Calculations on monoclinic MoTaO4 (No. 10) with rev-vdW-DF2 yield a net moment of 0.5 μB/atom.
Calculations on tetragonal FeCoNi2 (No. 123) with HSE12s yield a net moment of 1.6 μB/atom.
With DFT-HSE06, we obtain for rhombohedral RuPtCoNi2Al3 (No. 160) (m/n superlattice, m = 2, n = 2) a net moment of 0.5 μB/atom.
Calculations on AlB2-type CrB2 with DFT (LDA) yield a net moment of 0.0 μB/atom.